Ce2N (R-3m, No. 166) by r2SCAN -> formation energy -1.02 eV atom⁻¹
SrMgSbCl (R-3m, No. 166) by r²SCAN+rVV10 -> formation energy -1.67 eV atom⁻¹
RbNa2Th6Mg8P8N6H (P3m1) by r²SCAN+rVV10 -> formation energy -1.28 eV atom⁻¹
Sr7Sn23Sb2O32 (P1, No. 1), no spin by HSE06 -> formation energy -1.56 eV atom⁻¹